Calculated properties

We ran PET-OMat-S (machine-learned potential) on Cs2GeClBr5 (I4mm) (remark: without LO-TO splitting) and found that its ω_max(Γ) is 259 cm^-1.
We ran EAM (force field) on Co4Pd4Pt5 (I4/m) (remark: without LO-TO splitting) and found that its ω_max(Γ) is 229 cm^-1.
We ran hybrid DFT (HSE06) on Ni2AuIn2 (P3m1) (remark: without LO-TO splitting) and found that its ω_max(Γ) is 226 cm^-1.
When Mg2Hf2Mn (I4/mmm) is calculated with PET-OMat-S (machine-learned potential) (remark: without LO-TO splitting), the ω_max(Γ) is 235 cm^-1.
We ran DFT (r2SCAN) on TaCu (R-3m) (remark: without LO-TO splitting) and found that its ω_max(Γ) is 207 cm^-1.
We ran SevenNet-l3i5 (machine-learned potential) on Ga6NP4As (P3m1) (remark: without LO-TO splitting) and found that its ω_max(Γ) is 474 cm^-1.
We ran MACE-MPA-0 (machine-learned potential) on Cu4AgGa (Cmmm) (remark: without LO-TO splitting) and found that its ω_max(Γ) is 214 cm^-1.
We ran PET-MAD-S 1.6+D3(BJ) (machine-learned potential) on In2Al5Sb6As (R3m) (remark: without LO-TO splitting) and found that its ω_max(Γ) is 334 cm^-1.